| compound | system | functional | remark | electron capture cross-section σ_n at 300 K via direct multiphonon emission, defect charge q = +2 before capture [cm²] |
|---|---|---|---|---|
| beta-gallium sesquioxide | C-vacancy pair (C_O–V_O), 4-fold Ga-coordinated O site (mean distance 2.01 Å) and 3-fold Ga-coordinated O site (mean distance 1.87 Å), total magnetic moment 0 μB for q = +2 and 1 μB for q = +1, metastable configuration for q = +1 | r2SCAN + one-dimensional multiphonon theory with HSE06 coupling | one charge is never the lowest (negative U); one vibration describes it poorly; from an extrapolated curve; other routes probably dominate; such values missed their lab check badly, and real capture can be far faster | 1.6e-19 |